According to vdW-DF3-opt2, FeGaGe (F$\bar{4}$3m, No. 216) (remark: without LO-TO splitting) has a highest Γ-point phonon frequency of 213 cm-1.